First-principles data

When Si2Cl6 adsorbed on Si-terminated IrSi(011) (axes b < a < c) precovered with 10.2 P per nm² (1.57 nm² cell) is calculated with rev-vdW-DF2, the r_max(Cl–Si), adsorbate-internal bonds is 2.06 angstrom and the r(Si–Si) within the adsorbate is 2.37 angstrom. We ran rev-vdW-DF2 on Si2Cl6 on Si-terminated Mo3Si(110) with 3.0 preadsorbed PF3 per nm² (slab area 1.35 × 10⁻¹⁴ cm² per cell) and found that its r_max(Cl–Si), adsorbate-internal bonds is 2.06 angstrom and its r(Si–Si) within the adsorbate is 2.38 angstrom.